Simulation summary

a-SiO2 surface at a coverage of 4.1 OH/nm², band of the symmetric Si-O stretch of O bonded to C and Si (mixed with the Si-C stretch of CH2 bonded to C and Si; one mode per cell) at the reacting site after the step O-H* + Si(nPr)(OMe)3 → O-Si(nPr)(OMe)2* + MeOH, lateral cell size 1.5 nm² by rev-vdW-DF2 (remark: one small patch, and a learned potential made the glass; the product may have lower forms) -> average length of the bonds undergoing the stretching vibration 1.655 Å